Simulation summary

Formula; Symmetry; Case; Theory; Remark; E_surf [J m⁻²]
CuBa; P6₃/mmc, No. 194; (101̄0)-oriented surface, 3.9 Å film; DFT (LDA); doubtful: it includes the strain energy of another functional's geometry; 0.93
C₂Si; P3m1, No. 156; (112̄0)-oriented surface, 4.4 Å film; DFT-r2SCAN; -; 2.21